LC-ωPBE-D3(BJ)/SMD//B3LYP-D4 run on aqueous Si-Ge scission with OH⁻ as the etching species (Si(GeH3)(SiH3)(OH)-GeH3 cluster for SiGe), 3 additional explicit H₂O, etchant at 1 mol L⁻¹, associative reaction path (remark: this method missed its lab check; the change with temperature is unreliable; ωB97M-V's barriers for Ge and SiGe are far above those from measured etch rates) finished: common logarithm of the transition-state theory (TST) rate per bond per second in 1 molar etchant at 80 °C = 3.2